First-principles data

Compound	Case	Functional	Remark	Result
gaseous Sb(SiMe3)	name: (trimethylsilyl)antimony	B2GP-PLYP-D3(BJ)//ωB97X-D3(BJ)	the singlet is spin-contaminated, so the true gap is probably about twice this	singlet–triplet electronic energy gap (E_S − E_T) 0.30 eV
gaseous TaBr	name: tantalum monobromide	ωB97M-V//ωB97X-D3(BJ)	the singlet is spin-contaminated, so the true gap is probably about twice this; a ground state's spin is unsure	singlet–triplet electronic energy gap (E_S − E_T) 0.32 eV
gaseous Mo(iPrCp)H2⁺	triplet, rearranged, cation of: dihydrido(isopropylcyclopentadienyl)molybdenum	PBE0-D3(BJ)//ωB97X-D3(BJ)	-	singlet–triplet electronic energy gap (E_S − E_T) 0.22 eV; E_el(quintet) − E_el(triplet) 0.31 eV
gaseous IrCl2Br	name: bromodichloroiridium	B2GP-PLYP-D3(BJ)//ωB97X-D3(BJ)	-	singlet–triplet electronic energy gap (E_S − E_T) 0.24 eV; E_el(quintet) − E_el(triplet) 0.52 eV